First-principles data

Formula & Space group & System & Method & Remark & Result \\
\hline
Ga4Al2N5P & Cm & C substituting for P, 1 in 6 & hybrid DFT (HSE06) & - & calculated gap between filled and empty levels 0.000 eV \\
chalcopyrite ZnGeAs2 & I-42d, No. 122 & Ni atom occupying a Zn lattice site, 6.25% Ni & DFT (LDA) & - & calculated gap between filled and empty levels 0.000 eV \\
α-WO3 & P4/ncc, No. 130 & Ag atom occupying a W lattice site, 1 in 8 & DFT-PBEsol & - & calculated gap between filled and empty levels 0.000 eV \\
PtSSe & C2/m & - & HSE06+D3(BJ) & - & calculated gap between filled and empty levels 0.059 eV \\
Ba5Ta4O15 & P-3m1 & Ge substituting for O (site 3 of 3), 1 in 15 & PBEsol0 & - & calculated gap between filled and empty levels 0.000 eV \\
Ba3NiO4 & R-3c & N substituting for O (next to 6 Ba), 1 in 16 & DFT-PBEsol & - & calculated gap between filled and empty levels 0.000 eV \\
MgH4O2I2 & C2/m, No. 12 & S atom occupying an I lattice site, 1 in 6 & GW (G₀W₀@r2SCAN) & - & calculated gap between filled and empty levels 3.231 eV \\
Al4Ga2N3P3 & P3m1, No. 156 & neutral Cu in an interstitial position, 48-atom cell & DFT (r2SCAN) & - & calculated gap between filled and empty levels 0.000 eV \\
Ti4Pt3NiGe4 & R3m & neutral Ge vacancy (site 2 of 4), 36-atom cell & r2SCAN+rVV10 & - & calculated gap between filled and empty levels 0.000 eV \\
Cs7Fe4F15 & P21/c & Ga substituting for Fe (site 1 of 2), 1 in 8 & hybrid DFT (HSE06) & - & calculated gap between filled and empty levels 0.304 eV; net spin moment of the cell 27 μB; largest spin moment on one atom 3.623 μB \\
Ga3BP4 & P-4m2, No. 115 & Hg atom occupying a Ga lattice site (site 2 of 2), 1 in 12 & DD-r2SCANH & - & calculated gap between filled and empty levels 0.000 eV; largest spin moment on one atom 0.127 μB \\
WCl3Br & C2/m, No. 12 & - & HISS & - & calculated gap between filled and empty levels 1.388 eV \\
In6NPAs4 & Pm, No. 6 & neutral In vacancy (site 1 of 6), 24-atom cell & HISS & - & calculated gap between filled and empty levels 0.000 eV; largest spin moment on one atom 0.416 μB \\
Sn2Pb3SSe4 & I4/mmm, No. 139 & neutral Se-on-Pb antisite (next to 6 Se), 30-atom cell & hybrid DFT (HSE06) & - & calculated gap between filled and empty levels 0.000 eV \\
Al3InBAs5 & R3m, No. 160 & Pb atom occupying an In lattice site, 1 in 4 & hybrid DFT (HSE06) & doubtful: a missing or small moment may come from starting with too little spin, or none & calculated gap between filled and empty levels 0.000 eV; net spin moment of the cell 0.000 μB; largest spin moment on one atom 0.000 μB \\
NaLaCoWO6 & P21/m & neutral Co vacancy, 40-atom cell & PBE0 & - & calculated gap between filled and empty levels 0.713 eV; net spin moment of the cell 11 μB; largest spin moment on one atom 3.170 μB \\
ordered SnSe0.25Te0.75 & P2/c, No. 13 & - & vdW-DF-cx & - & calculated gap between filled and empty levels 0.095 eV \\
InNaRb2I4 & P2/m, No. 10 & Zn atom occupying an In lattice site, 1 in 4 & DD-r2SCANH & - & calculated gap between filled and empty levels 2.417 eV; net spin moment of the cell 1 μB; largest spin moment on one atom 0.591 μB \\
kesterite SnZnCu2Se4 & - & Li atom occupying a Cu lattice site (site 1 of 2), 1 in 8 & HISS & - & calculated gap between filled and empty levels 1.558 eV \\
Sn4S3Se4Te & Pm, No. 6 & neutral Sn-on-S antisite (site 3 of 3), 24-atom cell & DFT (r2SCAN) & - & calculated gap between filled and empty levels 0.000 eV \\
Sn2Pb3S2Se3 & R3m, No. 160 & Br atom occupying a S lattice site (next to 6 Pb), 25% Br & rev-vdW-DF2 & - & calculated gap between filled and empty levels 0.000 eV \\
GaIn5As4Sb2 & P3m1, No. 156 & Si atom occupying an As lattice site (site 1 of 4), 1 in 12 & hybrid DFT (HSE06) & - & calculated gap between filled and empty levels 0.000 eV \\
Al2GaSb3 & Cc, No. 9 & Te atom occupying a Sb lattice site (site 1 of 3), 4.17% Te & hybrid DFT (HSE06) & - & calculated gap between filled and empty levels 0.000 eV \\
In5Ga2As3Sb4 & Cm & neutral Ga vacancy (next to 3 As and 1 Sb), 42-atom cell & DFT (r2SCAN) & - & calculated gap between filled and empty levels 0.000 eV \\
Ni4Ac8Mg4O23N & P4mm, No. 99 & - & BEEF-vdW & doubtful: the cell's symmetry or starting geometry may have kept it from a lower structure & calculated gap between filled and empty levels 0.000 eV \\
AlTlAg2S4 & I-4, No. 82 & Si atom occupying an Al lattice site, 1 in 4 & DFT (r2SCAN) & doubtful: a missing or small moment may come from starting with too little spin, or none & calculated gap between filled and empty levels 0.000 eV \\
orthorhombic black P & - & - & SCAN+rVV10 & - & calculated gap between filled and empty levels 0.032 eV \\
TaCoSr2O6 & Fm-3m, No. 225 & Ir atom occupying a Co lattice site, 1 in 4 & HISS & doubtful: the cells may be in different spin or electronic states, so their differences needn't come from the stated change & calculated gap between filled and empty levels 0.419 eV \\
ZnBa2O2Cl2 & C2/m, No. 12 & neutral Zn vacancy, 28-atom cell & hybrid DFT (HSE06) & - & calculated gap between filled and empty levels 2.817 eV; net spin moment of the cell 2 μB; largest spin moment on one atom 0.926 μB \\
ordered Mg0.25Zn0.75O & Cc, No. 9 & Cu atom occupying a Zn lattice site (site 3 of 3), 1 in 12 & hybrid DFT (HSE06) & - & calculated gap between filled and empty levels 2.912 eV; net spin moment of the cell 1 μB; largest spin moment on one atom 0.780 μB \\
AlGa6N7 & R3m, No. 160 & Ge atom occupying a Ga lattice site (site 5 of 6), 16.7% Ge & hybrid DFT (HSE06) & - & calculated gap between filled and empty levels 0.000 eV \\
B4PAsSb2 & R3m, No. 160 & neutral Sb vacancy (site 2 of 2), 32-atom cell & PBEsol+SOC & doubtful: the moment doesn't fit the electron count, so bands are partly filled on this k-mesh & calculated gap between filled and empty levels 0.000 eV \\